Au7CuIn2Sb2 (C2/m, #12), neutral Cu_In center, 24-atom supercell, referenced to the pure elements; PBEsol; ΔE_f: 1.50 eV